First-principles data

r²SCAN with half a core hole run on amorphous In-Ga-Zn oxide (In:Ga:Zn = 2:1:1), O atom (neighbours Ga at 1.85 Å (which has 4 O), Zn at 1.87 Å (3 O), Zn at 2.00 Å (5 O)), defect-free, quenched sample 2, 1 eV broadening, energy scale calibrated to ZnO's measured peak (remark: such values missed their lab check; a learned potential made the glass) finished: onset of the O K-edge absorption (where the cross-section reaches 0.25 Mb) = 531.66 eV, centroid of the O K-edge absorption (over 528 to 548 eV) = 538.87 eV, peak energy of the O K-edge absorption (1st of 4 peaks) = 533.7 eV, peak energy of the O K-edge absorption (2nd of 4 peaks) = 535.5 eV, peak energy of the O K-edge absorption (3rd of 4 peaks) = 538.5 eV, peak energy of the O K-edge absorption (4th of 4 peaks) = 541.7 eV
LAK with a full core hole on r²SCAN geometries run on low-density amorphous structure of InGaZnO4 at 5.53 grams per cubic centimetre, O atom (neighbours Ga at 1.87 Å (which has 4 O), Ga at 1.91 Å (3 O), In at 2.12 Å (5 O); 3.0 Å from the defect) at an O vacancy (charge 0; the missing O was bonded to 1 In, 1 Ga and 1 Zn; nearest metals Ga at 1.5 Å, Zn at 1.7 Å, In at 2.1 Å, Ga at 2.8 Å and Ga at 3.3 Å), smeared by 1 eV, energy axis anchored to the peak position measured for ZnO (remark: such values missed their lab check; a learned potential made the glass) finished: onset of the O K-edge absorption (where the cross-section reaches 0.25 Mb) = 532.26 eV, centroid of the O K-edge absorption (over 528 to 548 eV) = 538.25 eV, peak energy of the O K-edge absorption (1st of 3 peaks) = 534.6 eV, peak energy of the O K-edge absorption (2nd of 3 peaks) = 541.6 eV, peak energy of the O K-edge absorption (3rd of 3 peaks) = 545.7 eV